Calculated properties

Q: What does DFT-PBEsol give for trigonal TaTiScO6 in P-31c, no. 163 (remark: without LO-TO splitting)?
A: The highest zone-center phonon frequency is 749 cm-1.

Task: estimate the DFT-HSE06 result for tetragonal Al3MgEu in I-4m2, no. 119 (remark: without LO-TO splitting).
Answer: highest zone-center phonon frequency 371 cm-1

Q: What does PET-OMat-S (machine-learned potential) give for Zn2Cd4Se3Te3 in Cm (remark: without LO-TO splitting)?
A: The highest zone-center phonon frequency is 189 cm-1.

Task: estimate the MACE-MPA-0 (machine-learned potential) result for Nb4MoGa in P4/mcc (remark: without LO-TO splitting).
Answer: highest zone-center phonon frequency 210 cm-1

Task: estimate the PET-OMat-S+D3(BJ) (machine-learned potential) result for triclinic C26H10N4 in P-1, no. 2 (remark: without LO-TO splitting).
Answer: highest zone-center phonon frequency 3154 cm-1

Q: What does DFT-PBEsol give for trigonal CoMgK2H6 in P-3m1, no. 164 (remark: without LO-TO splitting)?
A: The highest zone-center phonon frequency is 1524 cm-1.

Task: estimate the rVV10 result for triclinic C7H7NO3S in P-1, no. 2 (remark: without LO-TO splitting).
Answer: highest zone-center phonon frequency 3160 cm-1

Q: What does PET-MAD-S 1.6 (machine-learned potential) give for Ag5Al4 in I4/mmm (remark: without LO-TO splitting)?
A: The highest zone-center phonon frequency is 263 cm-1.